Calculated properties

With r2SCAN meta-GGA, we obtain for migration of the Zn interstitial in BAs (boron arsenide) in F-43m, #216 (zinc-blende, q = +2) an Em (3D) of 1.44 eV.
Calculations on Ge on Y's site in pyrochlore Y2Ge2O7 in Fd-3m with r2SCAN with HSE06 band edges yield an emission linewidth at room temperature for hole capture by the -1 charge state of 0.74 eV.
Calculations on the (2-21) surface of Ca4ZrN4 in P-1 (ending in Ca4ZrN4 over Ca4ZrN4, from the bulk band edges) with HSE06 hybrid DFT yield an ionisation energy of 3.1 eV.
With HSE06 hybrid DFT, we obtain for C on P's site next to Sn on In's site in zinc-blende InP in F-43m a total magnetic moment in charge state 0 of 0 μ_B.
With r2SCAN with HSE06 band edges, we obtain for Mg on Ho's site in TbHo3S6 in P21/m (site 2e at 0.16 0.25 0.58, in the growth that favours it most) (remark: further charges may be stable) a formation energy with the Fermi level at midgap of 0.33 eV.
Calculations on S on F's site in cubic perovskite CsCaF3 in Pm-3m with DD-RSH-CAM (remark: further charges may be stable) yield a (0/-1) thermodynamic transition level above the valence band edge of 7.70 eV and a (0/-1) thermodynamic transition level below the conduction band edge of 5.20 eV.
With r2SCAN+rVV10 with HSE06 band edges, we obtain for an In vacancy in indium aluminum arsenide InAlAs2 in R3m, #160 (under the most favorable growth conditions for the defect) (remark: further charges may be stable) a formation energy at the VBM for charge state -3 of 4.69 eV.
Calculations on the (01-12) surface of Ba3Ta2O8 in R-3m (ending in O over Ba, from the bulk band edges) with HSE06 hybrid DFT yield an ionisation energy of 6.5 eV.
Calculations on a P vacancy in α-iron tetraphosphide (lattice site 4e (0.35, 0.11, 0.15), growth environment where the defect forms most readily) with r2SCAN with HSE06 band edges (remark: further charges may be stable) yield a formation energy with the Fermi level at midgap of 2.82 eV.
Calculations on substitutional N on the S site in magnesium mercury sulfide Mg3HgS4 in Pmn21, #31 (Wyck. 4b, frac. coords. 0.24 0.34 0.13) with r2SCAN with HSE06 band edges (remark: further charges may be stable) yield a no. of unpaired electrons for defect charge +3 of 0.00, a no. of unpaired electrons for defect charge +2 of 1, a no. of unpaired electrons for defect charge +1 of 0.00 and a no. of unpaired electrons for defect charge -1 of 0.00.
Calculations on a Sc-on-Bi antisite in BiScO3 (bismuth scandate) in C2/c, #15 with HSE06 hybrid DFT yield a (0/-2) thermodynamic transition level above the valence band edge of 3.65 eV and a (0/-2) thermodynamic transition level below the conduction band edge of 0.24 eV.
Calculations on a (10-12) slab of indium molybdenum oxide InMoO4 in P-3m1, #164 (terminated by O over O) with r2SCAN+U yield an outward displacement of the outermost O atoms relative to the slab centre of -0.17 Å.
With r2SCAN with HSE06 band edges, we obtain for a Si vacancy in diopside (calcium magnesium metasilicate) in C2/c, #15 a ZPL for capture of a valence-band hole (initial charge state -2) of 3.93 eV, a relaxation energy for hole capture in charge state -2 of 1.53 eV, an average phonon energy ⟨ħω⟩ for hole trapping at a defect of charge -2 of 63 meV, a S (Huang–Rhys, lower bound) for h⁺ capture at q = -2 of 24.3, a crossing-point barrier for nonradiative multiphonon hole capture by the center in charge state -2 of 0.94 eV and a PL band maximum ħω_max for radiative capture of a VBM hole in charge state -2 of 2.40 eV.
Calculations on hexagonal vanadium disilicide(10-11) (terminated by half a plane of Si over Si) with r2SCAN meta-GGA yield a specific surface energy of 2.1 J/m2.
Calculations on substitutional Sn on the As site in As2SeS2 in P21/c, #14 (4e site (0.29, 0.67, 0.98)) with r2SCAN+rVV10 with HSE06 band edges yield a (+1/0) thermodynamic transition level above the valence band edge of 0.31 eV, a (+1/0) thermodynamic transition level below the conduction band edge of 1.48 eV, a (0/-1) thermodynamic transition level above the valence band edge of 0.75 eV and a (0/-1) thermodynamic transition level below the conduction band edge of 1.04 eV.
Calculations on substitutional N on the O site in beta-yttrium disilicate (growth environment most conducive to this defect, lattice site 2c (0, 0, 0.5)) with r2SCAN with HSE06 band edges yield a formation energy with the Fermi level at midgap of 1.71 eV.
With r2SCAN meta-GGA, we obtain for the (112) surface of Ba3Sn2O7 in I4/mmm (ending in half a plane of BaO over Sn, from the bulk band edges) an ionisation energy of 5.4 eV.
Calculations on interstitial H in arsenopyrite-type RuSbS with r2SCAN with HSE06 band edges yield a (+1/0) thermodynamic transition level above the valence band edge of 1.23 eV, a (+1/0) thermodynamic transition level below the conduction band edge of 0.31 eV, a (0/-1) thermodynamic transition level above the valence band edge of 1.30 eV and a (0/-1) thermodynamic transition level below the conduction band edge of 0.24 eV.
Calculations on a N-on-Si antisite in sinoite (disilicon dinitride oxide) with HSE06 hybrid DFT yield a (+1/0) thermodynamic transition level above the valence band edge of 1.87 eV, a (+1/0) thermodynamic transition level below the conduction band edge of 4.72 eV, a (0/-1) thermodynamic transition level above the valence band edge of 3.30 eV, a (0/-1) thermodynamic transition level below the conduction band edge of 3.29 eV, a (-1/-2) thermodynamic transition level above the valence band edge of 3.88 eV and a (-1/-2) thermodynamic transition level below the conduction band edge of 2.71 eV.
With HSE06 hybrid DFT, we obtain for a (001) slab of barium cobalt nitride BaCoN3 in C2/m, #12 (terminated by N over N, from the bulk band edges) an EA of 2.5 eV.
With r2SCAN with HSE06 band edges, we obtain for substitutional Zn on the Cu site in Cu2MgSnS4 (copper magnesium tin sulfide) in I-42m, #121 (under the most favorable growth conditions for the defect) (remark: further charges may be stable) a formation energy at the VBM for charge state +1 of -0.35 eV.
Calculations on substitutional In on the Cd site in mercury cadmium oxide HgCdO2 in C2/m, #12 (μi fixed by the host's decomposition phases) with r2SCAN with HSE06 band edges (remark: The perfect crystal gains by a distortion that a defect or a carrier set off in another calculation, so it is probably unstable at 0 K, and these numbers are for the undistorted form) yield a formation energy at the VBM for charge state +1 of -1.46 eV and a formation energy at the VBM for charge state 0 of 0.41 eV.
Calculations on substitutional Sm on the In site in In2(CN2)3 in R-3c, #167 (μi fixed by the host's decomposition phases) with r2SCAN with HSE06 band edges yield a formation energy with the Fermi level at midgap of 0.52 eV.
With HSE06 hybrid DFT, we obtain for a (011) slab of gold phosphide AuP10 in P-1, #2 (terminated by P over 3 P, from the bulk band edges) an ionisation energy of 5.2 eV.